DFT results

demicheleite-(I) (bismuth thioiodide) [Pnma], neutral V_Bi, 24-atom supercell, referenced to the pure elements; PET-OMat-S (machine-learned potential) (remark: doubtful: it relaxed to a cell whose proportions differ from the given one's by over 8%); formation energy: 2.55 eV
ordered Zr₀.₅Ti₀.₅H [Pmmm]; rev-vdW-DF2; electronic DOS in a window of about ±0.4 eV centered on the Fermi energy: 0.608 states/eV per atom
Pt₃S₂Se₄ [C2/m], sheet, 1 monolayer; PBE0; theoretical energy gap: 2.81 eV
AlAs₃In₂ [Cm], Hg_Al, 1 of 5 replaced; revPBE+D3(BJ) (remark: doubtful: it includes the strain energy of another functional's geometry); substitution energy E_sub: 1.71 eV
S₆Sn₂Ti [C2/m], sheet, 1 monolayer; DFT-LDA; valence band maximum below the vacuum level: 6.51 eV
2H-stannic sulfide [P3̄m1], sheet, 1 monolayer; SevenNet-0+D3(BJ) (machine-learned potential); ΔH_f: -0.47 eV per atom
Ba₃NP [Pm3̄m]; vdW-DF-cx; volume per atom: 30.2 Å³/atom
Zn3Cd2S3Se2 [Cm]; r2SCAN meta-GGA; ΔH_f: -0.87 eV per atom
trisilver arsenate [P4̄3n]; MACE-MPA-0 (machine-learned potential); ΔH_f: -0.75 eV per atom; vs observed: formation enthalpy = -634.29 kJ/mol, or -0.82175 eV/atom (298.15 K)
InGaBi2 [P3m1]; MACE-MPA-0 (machine-learned potential); ΔH_f: 0.03 eV per atom
MgBi, (11-20) film, about 9 Å thick, with Cd for the outermost Mg; DFT (PBE); electronic DOS in a window of about ±0.2 eV centered on the Fermi energy: 0.298 states/eV per atom
ScAlO3 [R3c], (11-20) surface, 10.1 Å film; PW91 (remark: doubtful: it includes the strain energy of another functional's geometry); surface energy γ: 1.39 J/m^2